Compound & System & Functional & Remark & Result \\
\hline
hydroxylated MgO(111), with 13.1 bridging OH per nm² & Cl atom (bonded to Mo; one of 2 alike) of intact adsorbed MoO2Cl2, coverage 1.09 per nm² & PBEsol ΔSCF on r2SCAN+rVV10 geometries & not checked against measurements; a bond of the surface opens; less sure, as electrons probably drifted into a level that the hole pulls down & core-level Cl 2p3/2 binding-energy shift (relative to Cl bonded to Mo in gaseous MoO2Cl2) -4.79 eV \\
Si$_{0.5}$Ge$_{0.5}$(100)-(2×1) slab whose dimer atoms each carry one H & Cl atom (bonded to Ta; Cl-Ta 2.34 Å; one of 4 alike) of intact adsorbed TaCl5, coverage = 0.82/nm2 & PBEsol ΔSCF on r2SCAN+rVV10 geometries & not checked against measurements; one random arrangement of the alloy & core-level Cl 2p3/2 binding-energy shift (relative to Cl bonded to Ta in gaseous TaCl5, a mean over 5 such atoms) -2.35 eV \\
(2×2) phase of fcc-site O on Ir(111) at 1/4 ML coverage & Cl atom (bonded to S; one of 2 alike) of intact adsorbed SOCl2, coverage = 0.98/nm2 & PBEsol ΔSCF on r2SCAN+rVV10 geometries & not checked against measurements; at best metastable, as a reacted form is lower & core-level Cl 2p3/2 binding-energy shift (relative to Cl bonded to S in gaseous SOCl2, after adding the adsorbate-free surface's work function) -2.73 eV \\
a-Ta$_{2}$O$_{5}$ functionalized with OH at 4.7 groups/nm² & Cl atom (in AlCl; bonded to Al) of the adsorbed product of the step O-H* + O-AlMeCl* → (O)2AlCl* + CH4 (earlier: AlMe2Cl monomer binds at O-H and loses Me as CH4), coverage = 0.79/nm2 & HSE06 ΔSCF on r2SCAN+rVV10 geometries & not checked against measurements; one small patch, and a learned potential made the glass; the surface is metastable, as it has a lower form; the product may have lower forms & core-level Cl 2p3/2 binding-energy shift (relative to Cl bonded to Al in gaseous AlMe2Cl) -1.09 eV \\
uncovered (111) face of platinum & Cl atom (in BCl2; bonded to B) of the adsorbed product of the step BCl3 → BCl2* + Cl*, coverage = 0.94/nm2 & PBEsol ΔSCF on r2SCAN+rVV10 geometries & not checked against measurements; the program warned about the relaxation's electronic state; the product may have lower forms & core-level Cl 2p3/2 binding-energy shift (relative to Cl bonded to B in gaseous BCl3, after adding the adsorbate-free surface's work function) -2.64 eV \\
fluorinated monoclinic HfO2(001), with 7.6 bridging F per nm² & Cl atom (bonded to Zr, and to Hf of the surface; one of 2 alike) of intact adsorbed ZrCl4, coverage 0.95 per nm² & PBEsol ΔSCF on r2SCAN+rVV10 geometries & not checked against measurements; one of several forms of this termination; the surface is metastable, as it has a lower form & core-level Cl 2p3/2 binding-energy shift (relative to Cl bonded to Zr in gaseous ZrCl4) -1.33 eV \\
uncovered (110) face of tantalum & Cl atom (bonded to Hf, and to 3 Ta of the surface; one of 2 alike) of intact adsorbed HfCl4, coverage = 0.81/nm2 & RPBE ΔSCF on r2SCAN+rVV10 geometries & not checked against measurements; partly dissociated, with a bond stretched by over 18% & core-level Cl 2p3/2 binding-energy shift (relative to Cl bonded to Hf in gaseous HfCl4, after adding the adsorbate-free surface's work function) -1.44 eV \\
adsorbate-free β-Si$_{3}$N$_{4}$(0001) & Cl atom (bonded to Si; Cl-Si 2.20 Å) of intact adsorbed Si2Cl6, coverage = 0.67/nm2 & HSE06 ΔSCF on r2SCAN+rVV10 geometries & not checked against measurements; the surface is metastable, as it has a lower form; partly dissociated, with a bond stretched by over 18%; at best metastable, as a reacted form is lower & core-level Cl 2p3/2 binding-energy shift (relative to Cl bonded to Si in gaseous Si2Cl6) -2.84 eV \\
AlN(0001) slab with three F adatoms per four first-layer Al atoms & Cl atom (bonded to Ti, and to Al of the surface; one of 2 alike) of intact adsorbed TiCl4, coverage = 1.00/nm2 & HSE06 ΔSCF on r2SCAN+rVV10 geometries & not checked against measurements; the slab has an unscreened polarization field; a bond of the surface opens & core-level Cl 2p3/2 binding-energy shift (relative to Cl bonded to Ti in gaseous TiCl4) -0.49 eV \\
pristine (001) facet of C54-type TiSi$_{2}$ & Cl atom (bonded to Ti of the surface; one of 2 alike) of reacted SnCl4 (split into Cl2Sn (on Si and Ti) and 2 × Cl (on Ti)), coverage = 0.64/nm2 & RPBE ΔSCF on r2SCAN+rVV10 geometries & not checked against measurements; the thin slab distorts; the surface is metastable, as it has a lower form; other products may be lower & core-level Cl 2p3/2 binding-energy shift (relative to Cl bonded to Sn in gaseous SnCl4, after adding the adsorbate-free surface's work function) -4.50 eV \\
clean InP(110) & Cl atom (in ClH2Si; bonded to Si) of reacted SiH2Cl2 (split into ClH2Si (on P) and Cl (on In)), coverage = 0.68/nm2 & HSE06 ΔSCF on r2SCAN+rVV10 geometries & not checked against measurements; other products may be lower & core-level Cl 2p3/2 binding-energy shift (relative to Cl bonded to Si in gaseous SiH2Cl2) -1.58 eV \\
uncovered (111) face of rhodium & Cl atom (bonded to W) of intact adsorbed WCl5, coverage = 1.01/nm2 & r2SCAN ΔSCF on r2SCAN+rVV10 geometries & not checked against measurements; includes a rearrangement of the slab; may be in another magnetic state; at best metastable, as a reacted form is lower; a charge-transfer final state, so the main line may lie higher; may include a change of magnetic state & core-level Cl 2p3/2 binding-energy shift (relative to Cl bonded to H in gaseous HCl, after adding the adsorbate-free surface's work function) -4.81 eV; final-state (screening) part of the Cl 2p3/2 shift (relative to Cl bonded to H in gaseous HCl, after adding the adsorbate-free surface's work function) -4.18 eV \\